Si(100) 2×1 with both atoms of every dimer bearing one H, etch step (*Si)2(*SiH)SiF + HF(g) + H2O(g) → (*Si)2SiF2 + *SiH2 + H2O(g) (HF breaking the Si-Si dimer bond, with H2O as the proton's relay), 1.18 nm² cell by transition-state theory on r2SCAN+rVV10 (remark: this method missed its lab check on barriers) → log10(k/s⁻¹) from the adsorbed state at 25 °C -5.9, log10(k/s⁻¹) from the adsorbed state at 250 °C 1.5
α-cristobalite SiO2(101) with 4.9 single silanols per nm², reaction O-V(NMe2)3* → O-V(NMe2)(NMeCH2)* + HNMe2 (hydrogen transfer between ligands; following O-H* + V(NMe2)4 → O-V(NMe2)3* + HNMe2; the grafted V is bonded to one O of the surface), 1.63 nm² cell by transition-state theory on ωB97M-V//r2SCAN+rVV10 (remark: not checked against measurements; the reference surface isn't in its lowest form) → decadic logarithm of the kinetic constant in 1/s from the starting configuration of the reaction path at 100 °C -10.0, decadic logarithm of the kinetic constant in 1/s from the starting configuration of the reaction path at 200 °C -5.3, decadic logarithm of the kinetic constant in 1/s from the starting configuration of the reaction path at 300 °C -2.1, decadic logarithm of the kinetic constant in 1/s from the starting configuration of the reaction path at 400 °C 0.1
otherwise clean Ge(001)-2×1, strained by −3.0% in its plane, reaction SiH2* → SiH* + H* (decomposition of an adsorbed fragment; the group's H moves to a surface Ge atom that is bonded to its site) bridging neighbouring atoms of two dimers in one row (Ge and Ge), 2.41 nm² cell by transition-state theory on HSE06-D3(BJ)//r2SCAN+rVV10 (remark: r2SCAN+rVV10 missed its lab check on barriers; a state with two lone dangling bonds may have a lower, spin-polarized form) → common logarithm of the reaction rate constant over the barrier (s⁻¹) at T = 300 °C 2.7, common logarithm of the reaction rate constant over the barrier (s⁻¹) at T = 400 °C 4.3, common logarithm of the reaction rate constant over the barrier (s⁻¹) at T = 500 °C 5.4
β-Si3N4(10-10) terminated with 4.5 NH2 and 4.5 NH groups per nm², reaction NH2* + H2S → SH* + NH3 (surface group's replacement), 1.32 nm² cell by transition-state theory on ωB97M-V//r2SCAN+rVV10 with a CCSD(T) cluster correction (remark: not checked against measurements; this method's largest rise lies between other states) → log10 of the rate coefficient in s⁻¹ for the barrier crossing out of an intermediate at 100 °C -1.4, log10 of the rate coefficient in s⁻¹ for the barrier crossing out of an intermediate at 200 °C 1.5